## MgCdS2 (P3m1)
r2SCAN results
lattice parameter a: 4.093 angstrom
unit-cell edge length c: 13.24 angstrom